Formula	Symmetry	System	Theory	Result
Cu	Fm-3m	solute Ga on the (111) surface, unreconstructed, with the B step (close-packed, with a triangular microfacet), on the vicinal (332) surface with terraces 11.7 Å wide, one Ga per 7.6 Å of step, with Ga in place of a step-edge Cu atom	DFT (PBEsol)	height h above the ideal (unrelaxed) step edge -0.03 Å; signed horizontal distance from the ideal, unrelaxed step edge (downhill positive) -0.05 Å; nearest Ga–Cu separation 2.52 Å
monoclinic ZrO2	-	nitrogen on the oxygen site next to hafnium on the zirconium site, charge +2, spin 1/2, on the O site with 3 Zr at a mean 2.09 Å, about C1 symmetry, nucleus: O with 1 Hf at 2.06 Å and 2 Zr at 2.08 to 2.13 Å, 2.71 Å from the atom with the most spin	HSE06 hybrid DFT	¹⁷O principal hyperfine coupling constant (smallest in magnitude) -4.04 MHz; ¹⁷O A-tensor eigenvalue of intermediate magnitude -4.10 MHz; ¹⁷O A-tensor eigenvalue of largest magnitude -17.3 MHz; core spin-polarisation contribution to A_iso(¹⁷O) 3.46 MHz